Calculated properties

SCAN+rVV10 run on BaSe2S [#113], Rb_{Ba} center, 1 in every 8 substituted (remark: doubtful: it includes the strain energy of another functional's geometry) finished: substitution energy = 3.1 eV
vdW-DF-C09 run on LiNbO3-type TiMgO3 [#161], Sn_{Mg} center, 1 in every 8 substituted finished: substitution energy = 4.7 eV
HSE run on GaTi3CN [#164], Sn_{Ga} center, 1 in every 8 substituted finished: substitution energy = 0.3 eV
r²SCAN run on VCuAg2Te4 [#111], Cd_{Cu} center, 1 in every 4 substituted finished: substitution energy = 0.1 eV
MACE-MPA-0 (machine-learned potential) run on GaSc5N6 [#47], C_{N} center (site 2 of 4), 1 in every 24 substituted finished: substitution energy = 2.9 eV
rVV10 run on Cd2Pb2S3Se [#166], Te_{Se} center, 1 in every 4 substituted (remark: doubtful: it includes the strain energy of another functional's geometry) finished: substitution energy = 0.7 eV
GGA-PBEsol run on Pb3Zr5S [#193], Se_{S} center, 1 in every 4 substituted finished: substitution energy = 0.9 eV
HSE run on V4CaO10 [#6], W_{V} center (site 1 of 4), 1 in every 8 substituted (remark: doubtful: it includes the strain energy of another functional's geometry) finished: substitution energy = 0.7 eV
GGA-PBEsol run on Hf2CSb [#166], P_{C} center, 1 in every 7 substituted finished: substitution energy = 0.0 eV
optPBE-vdW run on PdTeI [#131], Br_{Te} center, 1 in every 8 substituted finished: substitution energy = -0.1 eV
r²SCAN run on Ba2AuCu3As4 [C222], P substituting for As (site 1 of 3), 1 in 12 finished: substitution energy = 0.1 eV
HSE run on KInO2 [R-3m], Zn substituting for In, 1 in 7 (remark: doubtful: it includes the strain energy of another functional's geometry) finished: substitution energy = 3.3 eV
r2SCAN+D3(BJ) run on Sc2BiSbTe6 [P1], Ti substituting for Sc (site 2 of 2), 1 in 6 finished: substitution energy = 1.8 eV
r²SCAN run on NaCl-type NpP, Nb_{Np} center, 1 in every 16 substituted (remark: doubtful: it includes the strain energy of another functional's geometry) finished: substitution energy = 1.2 eV
vdW-DF run on PtCaSb [#62], Bi_{Sb} center, 1 in every 8 substituted (remark: doubtful: it includes the strain energy of another functional's geometry) finished: substitution energy = 0.6 eV
GGA-PBEsol run on monoclinic ZrO2 [P21/c], Ca substituting for Zr, 1 in 8 finished: substitution energy = 6.5 eV
r²SCAN run on Rh6FeNb [#123], Mn_{Fe} center, 1 in every 4 substituted finished: substitution energy = -0.5 eV
MS0 run on SnGa2La2 [#127], Cd_{Sn} center, 1 in every 6 substituted (remark: doubtful: it includes the strain energy of another functional's geometry) finished: substitution energy = 0.7 eV
r2SCAN+D3(BJ)-ATM run on Ag2HPS4 [#1], As_{P} center, 1 in every 4 substituted finished: substitution energy = 1.0 eV
r2SCAN+D3(BJ) run on PtSeTe [#12], Ga_{Pt} center (next to 6 Se), 1 in every 12 substituted finished: substitution energy = -0.5 eV
OFR2 run on NiFeB [#62], C_{B} center, 1 in every 8 substituted (remark: doubtful: it includes the strain energy of another functional's geometry) finished: substitution energy = 1.5 eV
r2SCAN+SOC run on Sn4Zn3CuBa2 [#21], Al_{Sn} center (site 1 of 3), 1 in every 12 substituted (remark: doubtful) finished: substitution energy = 0.3 eV
vdW-DF2 run on Sn2CdPbSe4 [#10], Br_{Se} center (next to 1 Cd, 2 Pb and 3 Sn), 1 in every 16 substituted (remark: doubtful: it includes the strain energy of another functional's geometry) finished: substitution energy = -0.9 eV
MACE-MPA-0 (machine-learned potential) run on orthorhombic Al6Mn, Cr_{Mn} center, 1 in every 4 substituted finished: substitution energy = 0.7 eV
GGA-PBEsol run on WFeIr6 [P4/mmm], Pt substituting for Ir (site 2 of 2), 1 in 24 finished: substitution energy = 0.0 eV
N12 run on monoclinic ZnAs2, Ga_{Zn} center (site 1 of 2), 1 in every 16 substituted (remark: doubtful: it includes the strain energy of another functional's geometry) finished: substitution energy = 0.2 eV
r²SCAN run on Al3PAs2 [P63mc], Ge substituting for As (site 1 of 2), 1 in 16 finished: substitution energy = 2.1 eV
HSE run on TlAgLi2Cl6 [#146], Ti_{Tl} center, 1 in every 4 substituted (remark: doubtful: a missing or small moment may come from starting with too little spin, or none) finished: substitution energy = -3.8 eV
r²SCAN run on NbRb2Cl6 [#225], Sb_{Nb} center, 1 in every 4 substituted finished: substitution energy = 2.0 eV
GGA-PBEsol run on Co3Zr2Si5 [#15], Al_{Si} center (site 1 of 3), 1 in every 20 substituted finished: substitution energy = 0.7 eV
DFT-LDA run on Y2CS [P63/mmc], N substituting for C, 1 in 8 (remark: doubtful: it includes the strain energy of another functional's geometry) finished: substitution energy = -3.8 eV
SevenNet-l3i5 (machine-learned potential) run on Co8ZrSc3 [#160], Cd_{Sc} center (next to 12 Co, 1 Sc and 3 Zr), 1 in every 9 substituted finished: substitution energy = 0.8 eV